GaFe6Sc12 [Im-3, #204]
functional: r2SCAN meta-GGA
electrons outside the atoms per formula unit: 0.25

AuAgZr [P21/m, #11], 197Au Mössbauer spectrum
functional: r2SCAN meta-GGA
quadrupole splitting (Au): -0.59 mm/s
field gradient Vzz (Au): -5.11 ×10²¹ V/m²
field gradient's asymmetry (Au): 0.75

NbO2 [P21/c, #14]
functional: r2SCAN meta-GGA
band centre from the Fermi level (filled shells, Nb 4d): -4.79 eV
band centre from the Fermi level (filled shells, O 2p): -5.29 eV

AuRuV [P4/nmm, #129], 197Au Mössbauer spectrum
functional: r2SCAN meta-GGA
quadrupole splitting (Au): -0.03 mm/s
field gradient Vzz (Au): -0.25 ×10²¹ V/m²
field gradient's asymmetry (Au): 0.00

alpha-PbO2-type SnO2 [Pbcn], Hf on Sn's site, in the growth that favours it most
functional: r2SCAN with HSE06 band edges
formation energy with Fermi level at valence band top (charge 0): 0.23 eV

RhMoV2 [P4/mmm, #123]
functional: r2SCAN + SOC
orbital moments (spins along c, Rh): 0.002 μB
orbital moments (spins along a, Rh): 0.001 μB

Au4PtMg2 [I4/mmm, #139]
functional: r2SCAN meta-GGA
field gradient Vzz (Pt): -6.17 ×10²¹ V/m²
field gradient's asymmetry (Pt): 0.00

In3IrMg3Ge2 [P-62m, #189]
functional: r2SCAN meta-GGA
field gradient Vzz (Ir): 17.3 ×10²¹ V/m²
field gradient's asymmetry (Ir): 0.00